Simulation summary

CoIrW [Imma] by PBEsol → average distance between Ir and its 6 nearest neighbours 2.461 angstrom